DFT results

* SrLa5Au6 (C2/m), Ga substituting for Au (next to 6 Au, 6 La and 2 Sr), 1 in 18: DFT-PBEsol density of states within about 0.4 eV of the Fermi level 0.810 states/eV per atom
* WSTe (Pm, no. 6), atomically thin sheet, 1-layer: DFT-r2SCAN electron affinity 3.8 eV
* Y3ZnN (Cmcm, no. 63): BEEF-vdW (remark: doubtful: it includes the strain energy of another functional's geometry) formation energy -0.8 eV/atom
* Al4ZrTi2O12 (R-3, no. 148): rigid-ion Morse (force field) elastic Debye temperature 823.5 K
* TiNiGe2(100) slab (P4/nmm, no. 129), 11.0 Å thick: DFT-HSE06 density of states within about 0.2 eV of the Fermi level 0.455 states/eV per atom
* CaV4O10 (Pm, no. 6): DFT-r2SCAN density of states within about 0.4 eV of the Fermi level 0.188 states/eV per atom, spin polarisation near the Fermi level 40.57 %, largest spin moment on one atom 0.616 μB
* SrPd2In (R-3m, no. 166): SevenNet-0 (machine-learned potential) lowest optical phonon at the zone centre (negative if imaginary) 64.98 cm⁻¹
* WCoNi2 (I4/mmm, no. 139): PET-OMat-S (machine-learned potential) shear modulus (Hill average) 111.4 GPa, Young's modulus (Hill average) 290.0 GPa, elastic constant C11 344.1 GPa, elastic constant C12 226.4 GPa, elastic constant C13 171.2 GPa, elastic constant C33 361.9 GPa